GGA-PBEsol predicts that the Mn-Co-Pt-Ni compound MnCoPt4Ni8 (P-1) has a mean distance from Mn to its 12 nearest neighbours of 2.631 Å.

GGA-PBEsol predicts that the Fe-Mn-Co-Pt compound FeMn3Co2Pt4 (Amm2) (remark: not the ground state) has a mean distance from Mn to its 12 nearest neighbours of 2.689 Å.

GGA-PBEsol predicts that the Mn-Fe-Pt-Ni compound Mn5FePt2Ni8 (P-1) has a mean distance from Mn to its 12 nearest neighbours of 2.548 Å.

GGA-PBEsol predicts that the Sc-Mn-Cu-Pb compound Sc3MnCu2Pb3 (Amm2) has a mean distance from Mn to its 12 nearest neighbours of 3.041 Å.

GGA-PBEsol gives Fe5Mn2Ni5 (C2/m) (remark: doubtful) a mean distance from Mn to its 12 nearest neighbours of 2.467 Å.

GGA-PBEsol predicts that the Mn-Fe-Pt-Ni compound MnFe5Pt2Ni8 (P1) has a mean distance from Mn to its 12 nearest neighbours of 2.540 Å.

r2SCAN meta-GGA predicts that the Mn-Au-Pd compound Mn2Au4Pd3 (C2/m) (remark: not the ground state) has a mean distance from Mn to its 12 nearest neighbours of 2.831 Å.

GGA-PBEsol predicts that Fe2Mn2NiPdPt2 (C2/m) has a mean distance from Mn to its 12 nearest neighbours of 2.640 Å.